DFT results

LDA gives Cr3Fe3Ir2 in No. 187 a density of states N(E) averaged over approximately EF ± 0.2 eV of 1.000 states/eV per atom.

LDA predicts that IrSi in No. 221 has a density of states N(E) averaged over approximately EF ± 0.2 eV of 1.132 states/eV per atom.

PBE predicts that rock-salt VN (at the lattice parameters of VO) has a density of states N(E) averaged over approximately EF ± 0.2 eV of 0.931 states/eV per atom, a mean Fermi speed of 4.045 10⁵ m/s and a largest local magnetic moment (spin contribution) of 0.000 Bohr magnetons.

LAK predicts that CoNiAl2 in No. 123 has a density of states N(E) averaged over approximately EF ± 0.2 eV of 0.267 states/eV per atom, a mean Fermi speed of 7.407 10⁵ m/s, a spin polarization near EF of 14.58 % and a largest local magnetic moment (spin contribution) of 1.169 Bohr magnetons.

r2SCAN gives BAlSb2 in No. 160 ((0001) biaxial strain, ε = +0.5%) (remark: doubtful: the average over energy may be far from the value at the Fermi level itself, and can even change the other way) a density of states N(E) averaged over approximately EF ± 0.2 eV of 0.017 states/eV per atom.

PBE predicts that simple cubic Sn (remark: doubtful) has a density of states N(E) averaged over approximately EF ± 0.2 eV of 0.597 states/eV per atom.

PBE+D2 gives SiGe in P63/mmc (remark: doubtful) a density of states N(E) averaged over approximately EF ± 0.2 eV of 0.354 states/eV per atom.

LDA gives AuCuSn2 in No. 164 a density of states N(E) averaged over approximately EF ± 0.2 eV of 0.308 states/eV per atom and a mean Fermi speed of 11.69 10⁵ m/s.

PBE gives B2 MgAg in No. 221 (P = 8 GPa) a density of states N(E) averaged over approximately EF ± 0.2 eV of 0.276 states/eV per atom and a mean Fermi speed of 12.97 10⁵ m/s.

PBEsol predicts that CuSn3 in No. 12 has a density of states N(E) averaged over approximately EF ± 0.2 eV of 0.425 states/eV per atom.

PBE predicts that TaMo2B6 in No. 191 (under +4.5% shear between [11-20] and [1-100]) has a density of states N(E) averaged over approximately EF ± 0.2 eV of 0.467 states/eV per atom.

rSCAN gives B2 NiTi in No. 221 a density of states N(E) averaged over approximately EF ± 0.2 eV of 1.284 states/eV per atom and a mean Fermi speed of 3.548 10⁵ m/s.

LAK predicts that OsBC in No. 187 (at the lattice parameters of MnBC) has a density of states N(E) averaged over approximately EF ± 0.2 eV of 0.643 states/eV per atom and a mean Fermi speed of 4.827 10⁵ m/s.

PBEsol gives Ru3Al4 in No. 8 a density of states N(E) averaged over approximately EF ± 0.2 eV of 0.558 states/eV per atom.

PBE predicts that PtFe3 in P4/mmm (on the lattice of MnFe3) (remark: doubtful) has a density of states N(E) averaged over approximately EF ± 0.2 eV of 0.911 states/eV per atom.

r2SCAN predicts that simple cubic Ge has a density of states N(E) averaged over approximately EF ± 0.2 eV of 0.442 states/eV per atom, a mean Fermi speed of 14.61 10⁵ m/s, an arithmetic mean of the Voigt and Reuss shear moduli of 29.87 GPa, a Hill-averaged Young's modulus of 79.66 GPa, a stiffness matrix element C11 of 164.2 GPa and a stiffness matrix element C12 of 37.39 GPa. In experiments on Ge (Fd-3m), the shear modulus is 55.7 GPa (isotropic average). In experiments on Ge (diamond, Fd-3m), the Young's modulus is 136 GPa (isotropic polycrystal average).